Calculated properties

Within r2SCAN+D3(BJ)-ATM, the (010) facet of Cd5MgTe6 in Cm (film 13.7 angstroms in thickness) is found to have an electron affinity of 3.77 eV.

Within HSE06+D3(BJ), a sheet of Te2As2S in P-1 (2 layers) is found to have an electron affinity of 4.93 eV.

The (100) facet of AlGa2In2Sb5 in I-4m2 (film 6.7 angstroms in thickness) was studied in HSE06, where its electron affinity equals 4.46 eV.

Within HSE06, a 2D form of MoW3S4Te4 in Cm (2-layer slab) is found to have an electron affinity of 3.64 eV.

Within LDA, the (010) surface of CsVO3 in Pbcm (6.1 Å film) is found to have an electron affinity of 3.04 eV.

The (11-20) facet of CdNa2STe in P3m1 (film 4.6 angstroms in thickness) was studied in MS-PBEl, where its electron affinity equals 2.03 eV.

Within rev-vdW-DF2, Te substituting for Se in a sheet of MgPSe3 (1 in 24) is found to have an electron affinity of 3.99 eV.

The (001) facet of CoAsTe in P213 (film 11.8 angstroms in thickness) was studied in HSE06, where its electron affinity equals 4.37 eV.